Calculated properties

amorphous In-Ga-Zn oxide (In:Ga:Zn = 4:2:3), O atom (bonded to 2 In and 2 Zn; 3.52 Å from the defect) at an O vacancy (charge 0; the missing O was bonded to 3 In and 1 Zn; nearest metals In at 1.8 Å, Zn at 1.8 Å, In at 2.5 Å, In at 3.1 Å and Zn at 3.6 Å); r2SCAN (remark: not checked against measurements; a learned potential made the glass; with the core hole its sign may differ); initial-state O 1s binding-energy shift (relative to its element's mean in the defect-free film) 0.14 eV; initial-state O 1s binding-energy shift (relative to the same atom without the defect) -0.08 eV
amorphous Ga2O3 (a-Ga2O3), O atom (bonded to 4 Ga; 3.22 Å from the defect) at interstitial H (charge +1; as a hydroxyl; nearest metals Ga at 2.3 Å, Ga at 2.4 Å, Ga at 2.4 Å, Ga at 2.8 Å and Ga at 3.0 Å); r2SCAN (remark: not checked against measurements; a learned potential made the glass; without the cell's charged background, about 0.2 eV higher per unit of positive charge; with the core hole its sign may differ); initial-state O 1s binding-energy shift (relative to its element's mean in the defect-free film) 0.75 eV; initial-state O 1s binding-energy shift (relative to the same atom without the defect) 0.40 eV
amorphous InGaZnO4 generated with a cooling rate of 270 K/ps, O atom (neighbours Ga at 1.92 Å (which has 4 O), Zn at 1.96 Å (4 O), Zn at 2.07 Å (4 O), Zn at 2.08 Å (4 O); 2.9 Å from the defect) at an O vacancy (charge +2; the missing O was bonded to 2 In and 2 Zn; nearest metals In at 2.4 Å, Zn at 2.4 Å, In at 2.4 Å, Zn at 2.5 Å and Zn at 3.2 Å); r2SCAN (remark: not checked against measurements; a learned potential made the glass; without the cell's charged background, about 0.2 eV higher per unit of positive charge; with the core hole its sign may differ); initial-state O 1s binding-energy shift (relative to its element's mean in the defect-free film) 0.95 eV; initial-state O 1s binding-energy shift (relative to the same atom without the defect) 0.67 eV
amorphous mixed oxide of indium, gallium and zinc in the atomic proportions 3:1:2, O atom (bonded to 2 In and 2 Zn; 2.97 Å from the defect) at interstitial H (charge +1; as a hydroxyl; nearest metals Zn at 2.3 Å, Zn at 2.3 Å, In at 2.6 Å, In at 2.9 Å and In at 3.0 Å); r2SCAN (remark: not checked against measurements; a learned potential made the glass; without the cell's charged background, about 0.2 eV higher per unit of positive charge; with the core hole its sign may differ); initial-state O 1s binding-energy shift (relative to its element's mean in the defect-free film) 0.20 eV; initial-state O 1s binding-energy shift (relative to the same atom without the defect) 0.23 eV
amorphous In-Zn mixed oxide with a molar In-to-Zn ratio of 2:1, O atom (bonded to 3 In; 2.91 Å from the defect) at an O vacancy holding one H (charge -1; as H on metal; the missing O was bonded to 3 In; nearest metals In at 1.5 Å, In at 2.1 Å, In at 2.4 Å, Zn at 2.4 Å and In at 3.6 Å); r2SCAN (remark: not checked against measurements; a learned potential made the glass; it may ionize in a larger cell; metals trap two of the electrons, and in HSE06 such forms are almost never as stable as charge +1; includes a lasting rearrangement of the glass; without the cell's charged background, about 0.2 eV higher per unit of positive charge; with the core hole its sign may differ); initial-state O 1s binding-energy shift (relative to its element's mean in the defect-free film) -0.47 eV; initial-state O 1s binding-energy shift (relative to the same atom without the defect) -0.05 eV
amorphous mixed oxide of indium, gallium and zinc in the atomic proportions 2:2:1, O atom (of a hydroxyl; neighbours Zn at 1.91 Å (which has 4 O), Ga at 1.98 Å (5 O), Zn at 2.46 Å (5 O); H at 0.995 Å; 1.0 Å from the defect) at interstitial H (charge -1; as a hydroxyl; nearest metals Zn at 2.3 Å, Zn at 2.4 Å, Ga at 2.7 Å, Zn at 2.7 Å and Ga at 2.7 Å); r2SCAN (remark: not checked against measurements; a learned potential made the glass; the structure isn't a minimum in HSE06; metals trap two of the electrons, and in HSE06 such forms are almost never as stable as charge +1; without the cell's charged background, about 0.2 eV higher per unit of positive charge; with the core hole its sign may differ); initial-state O 1s binding-energy shift (relative to its element's mean in the defect-free film) -0.02 eV; initial-state O 1s binding-energy shift (relative to the same atom without the defect) 0.32 eV
amorphous mixed oxide of indium, gallium and zinc in the atomic proportions 1:4:1, O atom (neighbours Ga at 1.82 Å (which has 5 O), Ga at 2.05 Å (4 O), In at 2.21 Å (4 O); 2.05 Å from the defect) at an O vacancy holding one H (charge -1; as H on metal; the missing O was bonded to 3 Ga; nearest metals Ga at 1.8 Å, Ga at 2.0 Å, Ga at 2.3 Å, In at 2.8 Å and Ga at 2.9 Å); r2SCAN (remark: not checked against measurements; a learned potential made the glass; metals trap two of the electrons, and in HSE06 such forms are almost never as stable as charge +1; includes a lasting rearrangement of the glass; without the cell's charged background, about 0.2 eV higher per unit of positive charge; with the core hole its sign may differ); initial-state O 1s binding-energy shift (relative to its element's mean in the defect-free film) 0.24 eV; initial-state O 1s binding-energy shift (relative to the same atom without the defect) 0.73 eV
amorphous mixed oxide of indium, gallium and zinc in the atomic proportions 10:1:1, O atom (bonded to 3 In; 3.56 Å from the defect) at an O vacancy holding one H (charge -1; as H on metal; the missing O was bonded to 3 In and 1 Zn; nearest metals In at 1.7 Å, In at 2.0 Å, In at 2.3 Å, In at 3.5 Å and In at 3.9 Å); r2SCAN (remark: not checked against measurements; a learned potential made the glass; it may ionize in a larger cell; metals trap two of the electrons, and in HSE06 such forms are almost never as stable as charge +1; without the cell's charged background, about 0.2 eV higher per unit of positive charge; with the core hole its sign may differ); initial-state O 1s binding-energy shift (relative to its element's mean in the defect-free film) -0.62 eV; initial-state O 1s binding-energy shift (relative to the same atom without the defect) 0.05 eV
amorphous In2O3, O atom (bonded to 4 In; 2.53 Å from the defect) at interstitial H (charge -1; as a hydroxyl; nearest metals In at 2.5 Å, In at 2.5 Å, In at 2.6 Å, In at 2.8 Å and In at 2.8 Å); r2SCAN (remark: not checked against measurements; a learned potential made the glass; it may ionize in a larger cell; metals trap two of the electrons, and in HSE06 such forms are almost never as stable as charge +1; includes a lasting rearrangement of the glass; without the cell's charged background, about 0.2 eV higher per unit of positive charge; with the core hole its sign may differ); initial-state O 1s binding-energy shift (relative to its element's mean in the defect-free film) 0.05 eV; initial-state O 1s binding-energy shift (relative to the same atom without the defect) -0.44 eV
amorphous In-Ga-Zn oxide (In:Ga:Zn = 5:1:6), O atom (of a hydroxyl; neighbours Zn at 2.06 Å (which has 4 O), Zn at 2.11 Å (4 O), In at 2.25 Å (6 O); H at 1.001 Å; 1.0 Å from the defect) at interstitial H (charge +1; as a hydroxyl; nearest metals Zn at 2.4 Å, Zn at 2.5 Å, In at 2.5 Å, Zn at 2.5 Å and Ga at 2.6 Å); r2SCAN (remark: not checked against measurements; a learned potential made the glass; without the cell's charged background, about 0.2 eV higher per unit of positive charge; with the core hole its sign may differ); initial-state O 1s binding-energy shift (relative to its element's mean in the defect-free film) 0.76 eV; initial-state O 1s binding-energy shift (relative to the same atom without the defect) 1.42 eV
amorphous In-Zn oxide (In:Zn = 1:3), O atom (bonded to 4 Zn; 3.09 Å from the defect) at an O vacancy holding one H (charge +1; as H on metal; the missing O was bonded to 2 In and 1 Zn; nearest metals Zn at 1.8 Å, In at 2.1 Å, Zn at 2.7 Å, In at 2.7 Å and Zn at 2.9 Å); r2SCAN (remark: not checked against measurements; a learned potential made the glass; includes a lasting rearrangement of the glass; without the cell's charged background, about 0.2 eV higher per unit of positive charge; with the core hole its sign may differ); initial-state O 1s binding-energy shift (relative to its element's mean in the defect-free film) 0.27 eV; initial-state O 1s binding-energy shift (relative to the same atom without the defect) 0.16 eV
amorphous mixed oxide of indium, gallium and zinc in the atomic proportions 2:1:1, O atom (bonded to 1 In and 2 Ga; 3.47 Å from the defect) at an O vacancy holding one H (charge -1; as H on metal; the missing O was bonded to 1 In, 1 Ga and 1 Zn; nearest metals In at 2.2 Å, In at 2.6 Å, Ga at 3.3 Å, Zn at 3.6 Å and Ga at 3.8 Å); r2SCAN (remark: not checked against measurements; a learned potential made the glass; it may ionize in a larger cell; metals trap two of the electrons, and in HSE06 such forms are almost never as stable as charge +1; includes a lasting rearrangement of the glass; without the cell's charged background, about 0.2 eV higher per unit of positive charge; with the core hole its sign may differ); initial-state O 1s binding-energy shift (relative to its element's mean in the defect-free film) 0.31 eV; initial-state O 1s binding-energy shift (relative to the same atom without the defect) -0.06 eV
amorphous mixed oxide of indium, gallium and zinc in the atomic proportions 4:1:1, O atom (bonded to 1 In, 1 Ga and 2 Zn; 3.35 Å from the defect) at an O vacancy (charge 0; the missing O was bonded to 3 In and 1 Zn; nearest metals In at 1.7 Å, In at 2.1 Å, Zn at 2.3 Å, In at 2.4 Å and Zn at 3.3 Å); r2SCAN (remark: not checked against measurements; a learned potential made the glass; it may ionize in a larger cell; with the core hole its sign may differ); initial-state O 1s binding-energy shift (relative to its element's mean in the defect-free film) 0.01 eV; initial-state O 1s binding-energy shift (relative to the same atom without the defect) 0.12 eV
amorphous mixed oxide of indium, gallium and zinc in the atomic proportions 2:1:3, O atom (bonded to 1 In, 1 Ga and 2 Zn; 3.56 Å from the defect) at interstitial H (charge +1; as a hydroxyl; nearest metals Zn at 2.5 Å, In at 2.7 Å, In at 2.7 Å, In at 2.7 Å and Zn at 2.9 Å); r2SCAN (remark: not checked against measurements; a learned potential made the glass; includes a lasting rearrangement of the glass; without the cell's charged background, about 0.2 eV higher per unit of positive charge; with the core hole its sign may differ); initial-state O 1s binding-energy shift (relative to its element's mean in the defect-free film) 0.04 eV; initial-state O 1s binding-energy shift (relative to the same atom without the defect) 0.13 eV
amorphous In-Zn oxide (In:Zn = 1:2), O atom (bonded to 2 In and 2 Zn; 3.27 Å from the defect) at an O vacancy (charge 0; the missing O was bonded to 2 In and 2 Zn; nearest metals In at 2.0 Å, Zn at 2.0 Å, Zn at 2.1 Å, In at 2.4 Å and Zn at 3.4 Å); r2SCAN (remark: not checked against measurements; a learned potential made the glass; it may ionize in a larger cell; with the core hole its sign may differ); initial-state O 1s binding-energy shift (relative to its element's mean in the defect-free film) 0.39 eV; initial-state O 1s binding-energy shift (relative to the same atom without the defect) 0.04 eV
amorphous In-Ga-Zn oxide (In:Ga:Zn = 1:3:6), O atom (bonded to 1 In, 1 Ga and 1 Zn; 2.71 Å from the defect) at interstitial H (charge +1; as a hydroxyl; nearest metals Zn at 2.5 Å, In at 2.5 Å, Zn at 2.8 Å, In at 2.8 Å and Zn at 2.8 Å); r2SCAN (remark: not checked against measurements; a learned potential made the glass; without the cell's charged background, about 0.2 eV higher per unit of positive charge; with the core hole its sign may differ); initial-state O 1s binding-energy shift (relative to its element's mean in the defect-free film) -0.64 eV; initial-state O 1s binding-energy shift (relative to the same atom without the defect) -0.01 eV